Simulation summary

Task: estimate the DFT-HSE06 result for Hf on Al's site next to a vacancy of O in rhombohedral LaAlO3 in R-3c (in its lowest form at each charge) (remark: rough, as the host's stress is far from linear; not checked against measurements).
Answer: lowest diagonal component of the elastic dipole tensor in its principal axes, for charge state +1 and a Fermi level at the valence band edge (positive if it swells the crystal) 13.1 eV, median eigenvalue of P_ij for q = +1 and E_F = E_v (positive = lattice expansion) 16.6 eV and largest principal value of the elastic dipole tensor in charge state +1 with the Fermi level at the VBM (positive for lattice expansion) 17.3 eV

Task: estimate the ωB97M-V//ωB97X-D3(BJ) result for the gas-phase dissociation Ni(OH)(dmap)⁻ → Ni(OH)⁻ + dmap (dmap: 1-dimethylamino-2-propoxo) (remark: not checked against measurements; a ground state's spin is unsure).
Answer: ΔE_diss(0 K) 4.05 eV

Q: What does transition-state theory with Eckart tunneling on ωB97M-V//ωB97X-D3(BJ) give for the gas-phase formation of SiBr(CH3)3 and Al(CH3)2Br from SiBr2(CH3)2 and Al(CH3)3 via ligand exchange (remark: not checked against measurements)?
A: The decadic logarithm of the fraction of reactive collisions in the infinite-pressure limit at 100 °C is -19.0, the decadic logarithm of the fraction of reactive collisions in the infinite-pressure limit at 200 °C is -16.3, the decadic logarithm of the fraction of reactive collisions in the infinite-pressure limit at 300 °C is -14.6 and the decadic logarithm of the fraction of reactive collisions in the infinite-pressure limit at 400 °C is -13.3.

Task: estimate the HSE06 on r2SCAN geometries result for a Ga atom (neighbours O at 1.86, 1.93 and 1.99 Å; nearest metal Ga at 2.94 Å; 3.07 Å from the defect) with the most spin in its sphere at an O vacancy holding one H (charge 0; as H on metal; the missing O was bonded to 2 Ga and 1 Zn; nearest metals Ga at 1.6 Å, Zn at 2.1 Å, Ga at 2.8 Å, Ga at 3.1 Å and Ga at 3.2 Å) in a-Ga-Zn-O (cation ratio Ga:Zn = 5:1) (remark: a learned potential made the glass; this form is never the stable one in HSE06).
Answer: local s spin magnetization inside the PAW sphere 0.205 electrons, p-projected spin density integrated over the atomic PAW sphere 0.096 electrons and d contribution to the atomic spin moment inside the PAW sphere 0.009 electrons

Q: What does DFT-r2SCAN give for interstitial Pd in MoN in Pnma (remark: not checked against measurements; the perfect host can distort, which makes this less sure; it pushes an atom of N off its site)?
A: The Pd defect formation energy (reference: elemental bulk Pd) is 8.09 eV.

Q: What does a mean-field microkinetic model on r2SCAN+rVV10//rev-vdW-DF2 (worse than guessing on published processes) give for Mo3Si thermal ALD with alternating Mo(C6H6)2 and Si2H6 pulses, Mo(C6H6)2 first, on Si-terminated Mo3Si(110) (doses: 10 Pa for 2 s then 100 Pa for 10 s, with 5 s purges) (remark: this model missed its lab check; the model has no sink for the precursor's carbon, so any that stays limits growth; no growth of Mo3Si; that may be false, as this functional puts deposition too far uphill; the lack of growth may be false, as a ligand can't leave in the model)?
A: The net Mo loading per cycle at T = 100 °C is 0.00 atoms/nm² and the net Si loading per cycle at T = 100 °C is 0.00 atoms/nm².

Q: What does DFT-HSE06 give for the complex formed by substitutional sulfur on the oxygen site and substitutional tin on the silicon site in α-quartz SiO2 (charge +3, spin 1/2, about C1 symmetry, nucleus: S with 2 O at 1.55 Å, part of the defect and with the most spin)?
A: The Voronoi spin population of the atom is 0.638 electrons, the integrated s spin density inside the atomic PAW sphere is 0.019 electrons, the p-projected spin magnetization within the atom's PAW sphere is 0.434 electrons and the integrated d spin density inside the atomic PAW sphere is 0.008 electrons.

Task: estimate the rev-vdW-DF2 result for an adlayer of CH3CH(CH2)CH3 on Al/Cu-terminated η2-CuAl(001) (axes b < c < a) (1.23 nm² cell).
Answer: Φ at 5.7 adsorbates per nm² 4.34 eV and average net Bader charge on each adsorbate at 5.7 nm^-2 -0.69 e